Within r2SCAN+rVV10 with PBEsol's Born charges and ε∞, SrZrO₃ perovskite containing 1 zirconium vacancy and 2 oxygen vacancies per 8 formula units (lowest arrangement found, stress-free, space group P1, pseudocubic axes a ≤ b ≤ c, single domain at 0 K and fixed strain) (remark: not checked against measurements; the perovskite cell is partly reconstructed) is found to have a c-axis relative permittivity between −1 and +1 MV/cm of 23.3, a field-induced polarisation along c at 1 MV/cm, stiffer sense of 1.96 μC/cm2, a stored energy density at 1 MV/cm along c (stiffer field polarity) of 0.98 J/cm³, a field-induced polarisation along c at 1 MV/cm, softer sense of 1.98 μC/cm2 and a U_stored (E = 1 MV/cm, E ∥ c, softer polarity) of 0.99 J/cm³.

Within r2SCAN on r2SCAN+rVV10 geometries, reacted Mo(NtBu)2(NMe2)2 (turned into C12H31MoN4 (with H from the slab, on O)) on amorphous Al₂O₃ surface at a coverage of 7.2 OH per nm² (coverage 0.45 per nm²) (remark: one small patch, and a learned potential made the glass; the surface is metastable, as it has a lower form; other products may be lower) is found to have a ΔE_vac (adsorbate-covered minus adsorbate-free surface) of -0.78 eV.

the conversion of adsorbed Mo(NH₃)Cl₅ to adsorbed Mo(HCl)(NH₂)Cl₄ on Mo/N-terminated β-Mo₂N(001) was studied in optB88-vdW//rev-vdW-DF2 (remark: this method puts whole depositions too far uphill), where its energy change of the surface reaction, each species adsorbed on its own equals 1.49 eV.

the protonolysis reaction WF₆ + CH₃C(O)OH → W(CH₃C(O)O)F₅ + HF in the gas phase was studied in ωB97X-D3(BJ), where its r(W–F) of the reacting bond in the first reactant equals 1.84 Å, its W-F Mayer BO (reacting bond, reactant 1) equals 1.09, its q(W) (Hirshfeld, reactant 1) equals 0.99 e, its r(H-O) for the reacting bond of reactant 2 equals 0.97 Å and its Mayer bond index for the H-O bond that reacts in the second reactant equals 0.95.

A Ga atom (bonded to 4 O; 3.16 Å from the defect) at interstitial H (charge +1; as a hydroxyl; nearest metals Zn at 2.4 Å, In at 2.6 Å, Zn at 2.8 Å, Ga at 3.2 Å and Ga at 3.4 Å) in a-In–Ga–Zn–O with cation ratio In:Ga:Zn = 3:2:1 was studied in LAK on r2SCAN geometries (remark: such values missed their lab check; a learned potential made the glass), where its ⁷¹Ga quadrupole coupling constant (C_Q) equals 14.9 MHz.

Within G0W0 from r2SCAN + r2SCAN relaxation energies, Pd at the Zr position in zircon (ZrSiO₄) (remark: less sure for a partly filled d or f shell; the host's gap may be too narrow; not converged with the cell's size; not checked against measurements) is found to have an acceptor ionization energy (0/−) of 2.10 eV.

A Nb atom (bonded to 5 Cl, and to O of the surface) of intact adsorbed NbCl5 on silylated SiO₂ (α-cristobalite, (101) face) with 2.4 –OSi(CH₃)₃ and 2.4 residual OH per nm² (coverage 0.61 per nm²) was studied in HSE06 ΔSCF on r2SCAN+rVV10 geometries (remark: its lab check passed, but had no case like this; one of several forms of this termination; its calibration, in a metal, may not carry over; less sure, as electrons probably drifted into a level that the hole pulls down; less sure for a transition metal in a compound), where its Nb 3d5/2 BE (vs. E_vac of the adsorbate-free surface, one-point calibration to experiment) equals 213.10 eV.

Within HISS, nitrogen vacancy near the Si₃N₄/GaN(11̄00) interface (5.2 Å into the amorphous Si3N4 from interface 2, at a site bonded to 3 Si) (remark: one site in one model; shallow levels aren't counted; its rebonding leaves an atom further out short of a bond) is found to have a stable defect charge at EF − EV = 0, with EV that of GaN of 3 e and a stable charge state at the CBM of GaN of 0.00 e.